First-principles data

MACE-MPA-0 (machine-learned potential) predicts that Mo4As3P [Pm] has an aggregate shear-wave velocity VS of 3.618 km s⁻¹ and a Debye temperature (elastic) of 477.9 K. r2SCAN gives AuAgYMg [I4/mmm] an aggregate shear-wave velocity VS of 1.922 km s⁻¹ and a Debye temperature (elastic) of 233.7 K. PET-MAD-S 1.6 (machine-learned potential) predicts that ZnCd2MgS3Te [Pm] has an aggregate shear-wave velocity VS of 2.004 km s⁻¹ and a Debye temperature (elastic) of 228.3 K. SevenNet-0 (machine-learned potential) gives Sc6IrRh3Sn2 [I4mm] an aggregate shear-wave velocity VS of 1.850 km s⁻¹ and a Debye temperature (elastic) of 233.8 K. SevenNet-l3i5 (machine-learned potential) gives NiAlMo8W2 [P-1] an aggregate shear-wave velocity VS of 2.185 km s⁻¹ and a Debye temperature (elastic) of 294.7 K. PET-OMat-S (machine-learned potential) gives MnCo2Pd3Ni9 [Cm] an aggregate shear-wave velocity VS of 2.891 km s⁻¹ and a Debye temperature (elastic) of 420.8 K. MACE-MPA-0 (machine-learned potential) gives In3AlZn4La4 [Pm] an aggregate shear-wave velocity VS of 2.110 km s⁻¹ and a Debye temperature (elastic) of 238.6 K. PBEsol predicts that Zn4SSe2Te [Amm2] has an aggregate shear-wave velocity VS of 2.322 km s⁻¹ and a Debye temperature (elastic) of 272.2 K.